crystal  space group  case  functional  remark  result
RbNpCuS3  No. 63  -  HISS  -  total magnetic moment per atom 0.50 μB per atom
Sc2Pd3Al  No. 164  -  r²SCAN-L  -  DOS near EF (about ±0.4 eV) 0.574 states/eV per atom
Sc3Zr  -  (0001) film, about 8 Å thick, with Lu for the outermost Sc  DFT (PBEsol)  -  mean nearest-neighbor separation 3.128 Å; thickness between the outermost atoms 5.200 Å; minimum distance d_min from a substitution site to any atom in the rest of the slab 3.200 Å
Sr2ScSbO6  C2/m  neutral O vacancy (4-fold site), 30-atom cell  M11  -  calculated largest spacing between adjacent energy levels near the Fermi level 8.970 eV; calculated occupied-unoccupied gap 8.970 eV
Ruddlesden-Popper Ba2SnO4  I4/mmm  -  HSE06 hybrid DFT  -  calculated Eg^dir 4.793 eV
CaMgAuAl  No. 12  (001) surface plane, t_film = 15.1 Å  r2SCAN meta-GGA  -  γ_surf 1.00 J/m²
PdPtSb2  No. 164  Sn_Sb defect, 1/18 substitution  mBEEF  doubtful: it includes the strain energy of another functional's geometry  substitution energy -0.17 eV
AlSiO3  No. 162  -  HSE06 hybrid DFT  -  directional harmonic mean hole mass ⟨1/mh*⟩⁻¹ 0.866 m_e